Simulation summary

At the r2SCAN level, TiSSe (Cc) shows a volume of 27.5 Å³/atom.
At the r2SCAN level, the Ru-Rh-Pt compound Ru5RhPt2 (P3m1) shows a density of states within about 0.2 eV of the Fermi level of 0.999 states/eV per atom.
At the PBEsol level, Bi1 Ca4 Cl1 Se2 (I4/mmm) (remark: doubtful) shows a static dielectric constant of 16.1.
According to HSE06, the Ru-Ni-Cu compound RuNi3Cu4 (P-4m2) (remark: doubtful: it includes the strain energy of another functional's geometry) has a formation energy of 0.14 eV/atom.